According to Boltzmann equation in r2SCAN, with Cd's mass set to 65.4, ilmenite SnCdO3 (space group #148) (temperature: 300, mass of: Cd, mass: 65.4) has a Tr(κph)/3 at T = 300 K from the phonon Boltzmann equation at the r2SCAN level, with one atomic species assigned a different mass of 9.08 W/(m K), a lattice thermal conductivity along the most conductive direction at 300 K (BTE, r2SCAN, atomic mass of one element changed) of 10.29 W/(m K), a smallest principal component of the lattice thermal conductivity tensor at 300 K from the Boltzmann transport equation with r²SCAN and a modified mass for one element of 6.66 W/(m K), a κL,max/κL,min at 300 K (r²SCAN, BTE, mass of one element modified) of 1.54, an orientationally averaged lattice thermal conductivity κl at 300 K with monoisotopic elements and mass substitution on one species (Peierls–Boltzmann equation, r2SCAN) of 9.19 W/(m K) and a mean relative phonon linewidth at 300 K (BTE, r2SCAN, one element's mass changed) of 1.82 %.
According to Boltzmann equation in r2SCAN, with Ca's mass set to 87.6, dolomite CaMgC2O6 (temperature: 300, mass of: Ca, mass: 87.6) has a Tr(κph)/3 at T = 300 K from the phonon Boltzmann equation at the r2SCAN level, with one atomic species assigned a different mass of 5.72 W/(m K), a lattice thermal conductivity along the most conductive direction at 300 K (BTE, r2SCAN, atomic mass of one element changed) of 6.07 W/(m K), a smallest principal component of the lattice thermal conductivity tensor at 300 K from the Boltzmann transport equation with r²SCAN and a modified mass for one element of 5.01 W/(m K), a κL,max/κL,min at 300 K (r²SCAN, BTE, mass of one element modified) of 1.21, an orientationally averaged lattice thermal conductivity κl at 300 K with monoisotopic elements and mass substitution on one species (Peierls–Boltzmann equation, r2SCAN) of 5.77 W/(m K) and a mean relative phonon linewidth at 300 K (BTE, r2SCAN, one element's mass changed) of 2.02 %.
According to Boltzmann equation in r2SCAN+rVV10, with As's mass set to 10, La3AsS6 (space group #36) (temperature: 300, mass of: As, mass: 10.0) has a Tr(κph)/3 at T = 300 K from the phonon Boltzmann equation at the r2SCAN level, with one atomic species assigned a different mass of 1.42 W/(m K), a lattice thermal conductivity along the most conductive direction at 300 K (BTE, r2SCAN, atomic mass of one element changed) of 1.54 W/(m K), a smallest principal component of the lattice thermal conductivity tensor at 300 K from the Boltzmann transport equation with r²SCAN and a modified mass for one element of 1.33 W/(m K), a κL,max/κL,min at 300 K (r²SCAN, BTE, mass of one element modified) of 1.16, an orientationally averaged lattice thermal conductivity κl at 300 K with monoisotopic elements and mass substitution on one species (Peierls–Boltzmann equation, r2SCAN) of 1.43 W/(m K) and a mean relative phonon linewidth at 300 K (BTE, r2SCAN, one element's mass changed) of 2.68 %.
According to Boltzmann equation in r2SCAN, with Sr's mass set to 30, Nb8SrO14 (space group #55) (temperature: 300, mass of: Sr, mass: 30.0) has a Tr(κph)/3 at T = 300 K from the phonon Boltzmann equation at the r2SCAN level, with one atomic species assigned a different mass of 4.70 W/(m K), a lattice thermal conductivity along the most conductive direction at 300 K (BTE, r2SCAN, atomic mass of one element changed) of 6.26 W/(m K), a smallest principal component of the lattice thermal conductivity tensor at 300 K from the Boltzmann transport equation with r²SCAN and a modified mass for one element of 3.50 W/(m K), a κL,max/κL,min at 300 K (r²SCAN, BTE, mass of one element modified) of 1.79, an orientationally averaged lattice thermal conductivity κl at 300 K with monoisotopic elements and mass substitution on one species (Peierls–Boltzmann equation, r2SCAN) of 4.73 W/(m K) and a mean relative phonon linewidth at 300 K (BTE, r2SCAN, one element's mass changed) of 1.67 %.
At the Boltzmann equation in r2SCAN+rVV10, with Ga's mass set to 27 level, Ga4GeSb2Te (space group #121) (temperature: 300, mass of: Ga, mass: 27.0) shows a Tr(κph)/3 at T = 300 K from the phonon Boltzmann equation at the r2SCAN level, with one atomic species assigned a different mass of 22.29 W/(m K), a lattice thermal conductivity along the most conductive direction at 300 K (BTE, r2SCAN, atomic mass of one element changed) of 23.27 W/(m K), a smallest principal component of the lattice thermal conductivity tensor at 300 K from the Boltzmann transport equation with r²SCAN and a modified mass for one element of 20.33 W/(m K), a κL,max/κL,min at 300 K (r²SCAN, BTE, mass of one element modified) of 1.14, an orientationally averaged lattice thermal conductivity κl at 300 K with monoisotopic elements and mass substitution on one species (Peierls–Boltzmann equation, r2SCAN) of 23.10 W/(m K) and a mean relative phonon linewidth at 300 K (BTE, r2SCAN, one element's mass changed) of 0.63 %.
At the Boltzmann equation in r2SCAN, with Al's mass set to 7 level, AlSc2N (space group #15) (temperature: 300, mass of: Al, mass: 7.0) (remark: without scattering by electrons; metallic, and in good metals electrons carry most of the heat; the lattice part leaves out scattering by electrons, so may be too high) shows a Tr(κph)/3 at T = 300 K from the phonon Boltzmann equation at the r2SCAN level, with one atomic species assigned a different mass of 10.07 W/(m K), a lattice thermal conductivity along the most conductive direction at 300 K (BTE, r2SCAN, atomic mass of one element changed) of 11.99 W/(m K), a smallest principal component of the lattice thermal conductivity tensor at 300 K from the Boltzmann transport equation with r²SCAN and a modified mass for one element of 6.68 W/(m K), a κL,max/κL,min at 300 K (r²SCAN, BTE, mass of one element modified) of 1.80, an orientationally averaged lattice thermal conductivity κl at 300 K with monoisotopic elements and mass substitution on one species (Peierls–Boltzmann equation, r2SCAN) of 10.07 W/(m K) and a κL along a at 300 K (BTE, r2SCAN, one element's mass modified) of 11.99 W/(m K).
According to Boltzmann equation in r2SCAN, with Hf's mass set to 47.9, Hf2Zn3O7 (space group #36) (temperature: 300, mass of: Hf, mass: 47.9) has a Tr(κph)/3 at T = 300 K from the phonon Boltzmann equation at the r2SCAN level, with one atomic species assigned a different mass of 3.71 W/(m K), a lattice thermal conductivity along the most conductive direction at 300 K (BTE, r2SCAN, atomic mass of one element changed) of 3.80 W/(m K), a smallest principal component of the lattice thermal conductivity tensor at 300 K from the Boltzmann transport equation with r²SCAN and a modified mass for one element of 3.64 W/(m K), a κL,max/κL,min at 300 K (r²SCAN, BTE, mass of one element modified) of 1.04, an orientationally averaged lattice thermal conductivity κl at 300 K with monoisotopic elements and mass substitution on one species (Peierls–Boltzmann equation, r2SCAN) of 3.74 W/(m K) and a mean relative phonon linewidth at 300 K (BTE, r2SCAN, one element's mass changed) of 3.15 %.
At the Boltzmann equation in r2SCAN+rVV10, with Si's mass set to 72.6 level, Sr4SiP4 (space group #218) (temperature: 300, mass of: Si, mass: 72.6) shows a Tr(κph)/3 at T = 300 K from the phonon Boltzmann equation at the r2SCAN level, with one atomic species assigned a different mass of 3.84 W/(m K), a lattice thermal conductivity along the most conductive direction at 300 K (BTE, r2SCAN, atomic mass of one element changed) of 3.84 W/(m K), a smallest principal component of the lattice thermal conductivity tensor at 300 K from the Boltzmann transport equation with r²SCAN and a modified mass for one element of 3.84 W/(m K), a κL,max/κL,min at 300 K (r²SCAN, BTE, mass of one element modified) of 1.00, an orientationally averaged lattice thermal conductivity κl at 300 K with monoisotopic elements and mass substitution on one species (Peierls–Boltzmann equation, r2SCAN) of 3.84 W/(m K) and a mean relative phonon linewidth at 300 K (BTE, r2SCAN, one element's mass changed) of 1.74 %.
According to Boltzmann equation in r2SCAN, with Si's mass set to 18, TiFe2Si (space group #225) (temperature: 300, mass of: Si, mass: 18.0) has a Tr(κph)/3 at T = 300 K from the phonon Boltzmann equation at the r2SCAN level, with one atomic species assigned a different mass of 58.16 W/(m K), a lattice thermal conductivity along the most conductive direction at 300 K (BTE, r2SCAN, atomic mass of one element changed) of 58.16 W/(m K), a smallest principal component of the lattice thermal conductivity tensor at 300 K from the Boltzmann transport equation with r²SCAN and a modified mass for one element of 58.16 W/(m K), a κL,max/κL,min at 300 K (r²SCAN, BTE, mass of one element modified) of 1.00, an orientationally averaged lattice thermal conductivity κl at 300 K with monoisotopic elements and mass substitution on one species (Peierls–Boltzmann equation, r2SCAN) of 64.76 W/(m K) and a mean relative phonon linewidth at 300 K (BTE, r2SCAN, one element's mass changed) of 0.25 %.
At the Boltzmann equation in r2SCAN, with In's mass set to 27 level, Cu2InAlS4 (space group I-4) (temperature: 300, mass of: In, mass: 27.0) shows a Tr(κph)/3 at T = 300 K from the phonon Boltzmann equation at the r2SCAN level, with one atomic species assigned a different mass of 4.89 W/(m K), a lattice thermal conductivity along the most conductive direction at 300 K (BTE, r2SCAN, atomic mass of one element changed) of 5.00 W/(m K), a smallest principal component of the lattice thermal conductivity tensor at 300 K from the Boltzmann transport equation with r²SCAN and a modified mass for one element of 4.68 W/(m K), a κL,max/κL,min at 300 K (r²SCAN, BTE, mass of one element modified) of 1.07, an orientationally averaged lattice thermal conductivity κl at 300 K with monoisotopic elements and mass substitution on one species (Peierls–Boltzmann equation, r2SCAN) of 4.91 W/(m K) and a mean relative phonon linewidth at 300 K (BTE, r2SCAN, one element's mass changed) of 3.28 %.
According to Boltzmann equation in r2SCAN, with Te's mass set to 32.1, Cd5TeS4 (space group #82) (temperature: 300, mass of: Te, mass: 32.1) has a Tr(κph)/3 at T = 300 K from the phonon Boltzmann equation at the r2SCAN level, with one atomic species assigned a different mass of 8.53 W/(m K), a lattice thermal conductivity along the most conductive direction at 300 K (BTE, r2SCAN, atomic mass of one element changed) of 8.93 W/(m K), a smallest principal component of the lattice thermal conductivity tensor at 300 K from the Boltzmann transport equation with r²SCAN and a modified mass for one element of 7.74 W/(m K), a κL,max/κL,min at 300 K (r²SCAN, BTE, mass of one element modified) of 1.15, an orientationally averaged lattice thermal conductivity κl at 300 K with monoisotopic elements and mass substitution on one species (Peierls–Boltzmann equation, r2SCAN) of 8.74 W/(m K) and a mean relative phonon linewidth at 300 K (BTE, r2SCAN, one element's mass changed) of 0.95 %.
At the Boltzmann equation in r2SCAN, with Hg's mass set to 69.7 level, Ga4HgSb4Te (space group #160) (temperature: 300, mass of: Hg, mass: 69.7) shows a Tr(κph)/3 at T = 300 K from the phonon Boltzmann equation at the r2SCAN level, with one atomic species assigned a different mass of 4.53 W/(m K), a lattice thermal conductivity along the most conductive direction at 300 K (BTE, r2SCAN, atomic mass of one element changed) of 5.67 W/(m K), a smallest principal component of the lattice thermal conductivity tensor at 300 K from the Boltzmann transport equation with r²SCAN and a modified mass for one element of 2.25 W/(m K), a κL,max/κL,min at 300 K (r²SCAN, BTE, mass of one element modified) of 2.52, an orientationally averaged lattice thermal conductivity κl at 300 K with monoisotopic elements and mass substitution on one species (Peierls–Boltzmann equation, r2SCAN) of 4.59 W/(m K) and a mean relative phonon linewidth at 300 K (BTE, r2SCAN, one element's mass changed) of 1.79 %.
At the Boltzmann equation in r2SCAN+rVV10, with Hg's mass set to 112.4 level, Hg2GeSe4 (space group #82) (temperature: 300, mass of: Hg, mass: 112.4) shows a Tr(κph)/3 at T = 300 K from the phonon Boltzmann equation at the r2SCAN level, with one atomic species assigned a different mass of 1.44 W/(m K), a lattice thermal conductivity along the most conductive direction at 300 K (BTE, r2SCAN, atomic mass of one element changed) of 1.62 W/(m K), a smallest principal component of the lattice thermal conductivity tensor at 300 K from the Boltzmann transport equation with r²SCAN and a modified mass for one element of 1.09 W/(m K), a κL,max/κL,min at 300 K (r²SCAN, BTE, mass of one element modified) of 1.49, an orientationally averaged lattice thermal conductivity κl at 300 K with monoisotopic elements and mass substitution on one species (Peierls–Boltzmann equation, r2SCAN) of 1.46 W/(m K) and a mean relative phonon linewidth at 300 K (BTE, r2SCAN, one element's mass changed) of 3.22 %.
According to Boltzmann equation in r2SCAN, with Zn's mass set to 24.3, ZnMg4Se5 (space group #160) (temperature: 300, mass of: Zn, mass: 24.3) has a Tr(κph)/3 at T = 300 K from the phonon Boltzmann equation at the r2SCAN level, with one atomic species assigned a different mass of 17.94 W/(m K), a lattice thermal conductivity along the most conductive direction at 300 K (BTE, r2SCAN, atomic mass of one element changed) of 18.97 W/(m K), a smallest principal component of the lattice thermal conductivity tensor at 300 K from the Boltzmann transport equation with r²SCAN and a modified mass for one element of 15.87 W/(m K), a κL,max/κL,min at 300 K (r²SCAN, BTE, mass of one element modified) of 1.20, an orientationally averaged lattice thermal conductivity κl at 300 K with monoisotopic elements and mass substitution on one species (Peierls–Boltzmann equation, r2SCAN) of 19.32 W/(m K) and a mean relative phonon linewidth at 300 K (BTE, r2SCAN, one element's mass changed) of 0.81 %.
At the Boltzmann equation in r2SCAN, with Cu's mass set to 30.4 level, chalcopyrite AlCuS2 (space group #122) (temperature: 300, mass of: Cu, mass: 30.4) shows a Tr(κph)/3 at T = 300 K from the phonon Boltzmann equation at the r2SCAN level, with one atomic species assigned a different mass of 11.54 W/(m K), a lattice thermal conductivity along the most conductive direction at 300 K (BTE, r2SCAN, atomic mass of one element changed) of 11.89 W/(m K), a smallest principal component of the lattice thermal conductivity tensor at 300 K from the Boltzmann transport equation with r²SCAN and a modified mass for one element of 11.36 W/(m K), a κL,max/κL,min at 300 K (r²SCAN, BTE, mass of one element modified) of 1.05, an orientationally averaged lattice thermal conductivity κl at 300 K with monoisotopic elements and mass substitution on one species (Peierls–Boltzmann equation, r2SCAN) of 11.57 W/(m K) and a mean relative phonon linewidth at 300 K (BTE, r2SCAN, one element's mass changed) of 1.95 %.
At the Boltzmann equation in r2SCAN+rVV10, with Se's mass set to 300 level, NiAs-type MgSe (temperature: 300, mass of: Se, mass: 300.0) shows a Tr(κph)/3 at T = 300 K from the phonon Boltzmann equation at the r2SCAN level, with one atomic species assigned a different mass of 4.75 W/(m K), a lattice thermal conductivity along the most conductive direction at 300 K (BTE, r2SCAN, atomic mass of one element changed) of 5.61 W/(m K), a smallest principal component of the lattice thermal conductivity tensor at 300 K from the Boltzmann transport equation with r²SCAN and a modified mass for one element of 4.32 W/(m K), a κL,max/κL,min at 300 K (r²SCAN, BTE, mass of one element modified) of 1.30, an orientationally averaged lattice thermal conductivity κl at 300 K with monoisotopic elements and mass substitution on one species (Peierls–Boltzmann equation, r2SCAN) of 5.13 W/(m K) and a mean relative phonon linewidth at 300 K (BTE, r2SCAN, one element's mass changed) of 3.59 %.
According to Boltzmann equation in r2SCAN, with N's mass set to 59, γ-Sn3N4 (temperature: 300, mass of: N, mass: 59.0) has a Tr(κph)/3 at T = 300 K from the phonon Boltzmann equation at the r2SCAN level, with one atomic species assigned a different mass of 25.17 W/(m K), a lattice thermal conductivity along the most conductive direction at 300 K (BTE, r2SCAN, atomic mass of one element changed) of 25.17 W/(m K), a smallest principal component of the lattice thermal conductivity tensor at 300 K from the Boltzmann transport equation with r²SCAN and a modified mass for one element of 25.17 W/(m K), a κL,max/κL,min at 300 K (r²SCAN, BTE, mass of one element modified) of 1.00, an orientationally averaged lattice thermal conductivity κl at 300 K with monoisotopic elements and mass substitution on one species (Peierls–Boltzmann equation, r2SCAN) of 25.85 W/(m K) and a mean relative phonon linewidth at 300 K (BTE, r2SCAN, one element's mass changed) of 0.47 %.
At the Boltzmann equation in r2SCAN, with Hg's mass set to 112.4 level, Hg2Ge2AsP3 (space group #5) (temperature: 300, mass of: Hg, mass: 112.4) (remark: without scattering by electrons) shows a Tr(κph)/3 at T = 300 K from the phonon Boltzmann equation at the r2SCAN level, with one atomic species assigned a different mass of 2.99 W/(m K), a lattice thermal conductivity along the most conductive direction at 300 K (BTE, r2SCAN, atomic mass of one element changed) of 3.16 W/(m K), a smallest principal component of the lattice thermal conductivity tensor at 300 K from the Boltzmann transport equation with r²SCAN and a modified mass for one element of 2.90 W/(m K), a κL,max/κL,min at 300 K (r²SCAN, BTE, mass of one element modified) of 1.09, an orientationally averaged lattice thermal conductivity κl at 300 K with monoisotopic elements and mass substitution on one species (Peierls–Boltzmann equation, r2SCAN) of 3.00 W/(m K) and a κL along a at 300 K (BTE, r2SCAN, one element's mass modified) of 2.96 W/(m K).
According to Boltzmann equation in r2SCAN, with Sc's mass set to 138.9, ScV3O9 (space group P21/m) (temperature: 300, mass of: Sc, mass: 138.9) has a Tr(κph)/3 at T = 300 K from the phonon Boltzmann equation at the r2SCAN level, with one atomic species assigned a different mass of 3.34 W/(m K), a lattice thermal conductivity along the most conductive direction at 300 K (BTE, r2SCAN, atomic mass of one element changed) of 3.98 W/(m K), a smallest principal component of the lattice thermal conductivity tensor at 300 K from the Boltzmann transport equation with r²SCAN and a modified mass for one element of 2.92 W/(m K), a κL,max/κL,min at 300 K (r²SCAN, BTE, mass of one element modified) of 1.36, an orientationally averaged lattice thermal conductivity κl at 300 K with monoisotopic elements and mass substitution on one species (Peierls–Boltzmann equation, r2SCAN) of 3.34 W/(m K) and a mean relative phonon linewidth at 300 K (BTE, r2SCAN, one element's mass changed) of 2.36 %.
According to Boltzmann equation in r2SCAN, with In's mass set to 24.3, wolframite TaInO4 (temperature: 300, grain: 20, mass of: In, mass: 24.3) has a Tr(κph)/3 at T = 300 K from the phonon Boltzmann equation at the r2SCAN level, with one atomic species assigned a different mass of 12.80 W/(m K), a lattice thermal conductivity along the most conductive direction at 300 K (BTE, r2SCAN, atomic mass of one element changed) of 16.59 W/(m K), a smallest principal component of the lattice thermal conductivity tensor at 300 K from the Boltzmann transport equation with r²SCAN and a modified mass for one element of 9.66 W/(m K), a κL,max/κL,min at 300 K (r²SCAN, BTE, mass of one element modified) of 1.72, an orientationally averaged lattice thermal conductivity κl at 300 K with monoisotopic elements and mass substitution on one species (Peierls–Boltzmann equation, r2SCAN) of 12.81 W/(m K) and a mean relative phonon linewidth at 300 K (BTE, r2SCAN, one element's mass changed) of 1.40 %.
According to Boltzmann equation in r2SCAN, with S's mass set to 79, zinc blende ZnS (space group #216) (temperature: 300, grain: 20, mass of: S, mass: 79.0) has a Tr(κph)/3 at T = 300 K from the phonon Boltzmann equation at the r2SCAN level, with one atomic species assigned a different mass of 25.61 W/(m K), a lattice thermal conductivity along the most conductive direction at 300 K (BTE, r2SCAN, atomic mass of one element changed) of 25.61 W/(m K), a smallest principal component of the lattice thermal conductivity tensor at 300 K from the Boltzmann transport equation with r²SCAN and a modified mass for one element of 25.61 W/(m K), a κL,max/κL,min at 300 K (r²SCAN, BTE, mass of one element modified) of 1.00, an orientationally averaged lattice thermal conductivity κl at 300 K with monoisotopic elements and mass substitution on one species (Peierls–Boltzmann equation, r2SCAN) of 27.32 W/(m K) and a mean relative phonon linewidth at 300 K (BTE, r2SCAN, one element's mass changed) of 0.70 %.
According to Boltzmann equation in r2SCAN, with Sc's mass set to 167.3, Sr2ScNbO6 (space group P21/c) (temperature: 300, mass of: Sc, mass: 167.3) has a Tr(κph)/3 at T = 300 K from the phonon Boltzmann equation at the r2SCAN level, with one atomic species assigned a different mass of 3.31 W/(m K), a lattice thermal conductivity along the most conductive direction at 300 K (BTE, r2SCAN, atomic mass of one element changed) of 3.43 W/(m K), a smallest principal component of the lattice thermal conductivity tensor at 300 K from the Boltzmann transport equation with r²SCAN and a modified mass for one element of 3.19 W/(m K), a κL,max/κL,min at 300 K (r²SCAN, BTE, mass of one element modified) of 1.07, an orientationally averaged lattice thermal conductivity κl at 300 K with monoisotopic elements and mass substitution on one species (Peierls–Boltzmann equation, r2SCAN) of 3.31 W/(m K) and a mean relative phonon linewidth at 300 K (BTE, r2SCAN, one element's mass changed) of 3.10 %.
At the Boltzmann equation in r2SCAN, with Sr's mass set to 24.3 level, In2SrN2 (space group #166) (temperature: 300, mass of: Sr, mass: 24.3) shows a Tr(κph)/3 at T = 300 K from the phonon Boltzmann equation at the r2SCAN level, with one atomic species assigned a different mass of 15.69 W/(m K), a lattice thermal conductivity along the most conductive direction at 300 K (BTE, r2SCAN, atomic mass of one element changed) of 16.90 W/(m K), a smallest principal component of the lattice thermal conductivity tensor at 300 K from the Boltzmann transport equation with r²SCAN and a modified mass for one element of 13.27 W/(m K), a κL,max/κL,min at 300 K (r²SCAN, BTE, mass of one element modified) of 1.27, an orientationally averaged lattice thermal conductivity κl at 300 K with monoisotopic elements and mass substitution on one species (Peierls–Boltzmann equation, r2SCAN) of 15.74 W/(m K) and a mean relative phonon linewidth at 300 K (BTE, r2SCAN, one element's mass changed) of 1.53 %.
According to Boltzmann equation in r2SCAN, with Mg's mass set to 65.4, ZnCdMg2O4 (space group #121) (temperature: 300, mass of: Mg, mass: 65.4) has a Tr(κph)/3 at T = 300 K from the phonon Boltzmann equation at the r2SCAN level, with one atomic species assigned a different mass of 19.86 W/(m K), a lattice thermal conductivity along the most conductive direction at 300 K (BTE, r2SCAN, atomic mass of one element changed) of 21.57 W/(m K), a smallest principal component of the lattice thermal conductivity tensor at 300 K from the Boltzmann transport equation with r²SCAN and a modified mass for one element of 16.43 W/(m K), a κL,max/κL,min at 300 K (r²SCAN, BTE, mass of one element modified) of 1.31, an orientationally averaged lattice thermal conductivity κl at 300 K with monoisotopic elements and mass substitution on one species (Peierls–Boltzmann equation, r2SCAN) of 21.52 W/(m K) and a mean relative phonon linewidth at 300 K (BTE, r2SCAN, one element's mass changed) of 0.70 %.